Calculated properties

With LAK on r²SCAN geometries, we obtain for an O atom (neighbours Ga at 1.99 Å (which has 5 O), Ga at 2.01 Å (6 O), In at 2.17 Å (5 O), In at 2.49 Å (6 O); 2.28 Å from the defect) at an O vacancy with one H 2.3 Å away (charge 0; as H on metal; the missing O was bonded to 2 In and 1 Ga; the metals nearest to the vacant site are Ga at 1.6 Å, In at 1.9 Å, In at 3.3 Å, In at 3.4 Å and Ga at 3.6 Å) in amorphous 2:3:1 indium-gallium-zinc oxide (remark: a learned potential made the glass; this form is never the stable one in HSE06) a s contribution to the local spin moment in the PAW sphere of 0.006 electrons and a n_p↑ − n_p↓ within the atomic PAW sphere of 0.078 electrons.
With r2SCAN, we obtain for a Zn atom (neighbours O at 1.93, 1.95 and 1.96 Å; nearest metal Zn at 2.86 Å; 1.76 Å from the defect) at an O vacancy (charge +1; the missing O was bonded to 2 Ga and 2 Zn; nearest metals Zn at 1.8 Å, Zn at 1.8 Å, Ga at 2.1 Å, Ga at 2.4 Å and Ga at 3.5 Å) in amorphous Ga-Zn oxide (Ga:Zn = 2:1) (remark: a learned potential made the glass; this form is never the stable one in HSE06) a s contribution to the local spin moment in the PAW sphere of 0.022 electrons, a n_p↑ − n_p↓ within the atomic PAW sphere of 0.024 electrons and a d-projected spin population within the atomic PAW sphere of 0.015 electrons.
Calculations on an O atom (neighbours Ga at 1.84 Å (which has 3 O), Ga at 1.87 Å (5 O), In at 2.18 Å (5 O); 3.15 Å from the defect) at an O vacancy holding one H (charge 0; as H on metal; the missing O was bonded to 1 In and 2 Ga; nearest metals Ga at 1.8 Å, In at 2.1 Å, Ga at 2.8 Å, In at 3.5 Å and Ga at 3.7 Å) in amorphous In-Ga mixed oxide with a molar In-to-Ga ratio of 1:1 with HSE06 on r²SCAN geometries (remark: a learned potential made the glass; it may ionize in a larger cell; this form is never the stable one in HSE06) yield a s contribution to the local spin moment in the PAW sphere of 0.007 electrons and a n_p↑ − n_p↓ within the atomic PAW sphere of 0.050 electrons.
Calculations on an O atom (neighbours Ga at 1.89 Å (which has 4 O), Zn at 1.93 Å (4 O), In at 2.02 Å (4 O); 3.0 Å from the defect) at an O vacancy with one H 4.1 Å away (charge 0; as H on metal; the missing O was bonded to 2 In, 1 Ga and 1 Zn; the metals nearest to the vacant site are In at 1.9 Å, In at 2.1 Å, Zn at 2.2 Å, Ga at 3.3 Å and Ga at 3.4 Å) in amorphous form of InGaZnO4 with LAK on r²SCAN geometries (remark: a learned potential made the glass; it may ionize in a larger cell; this form is never the stable one in HSE06) yield a s contribution to the local spin moment in the PAW sphere of 0.004 electrons and a n_p↑ − n_p↓ within the atomic PAW sphere of 0.056 electrons.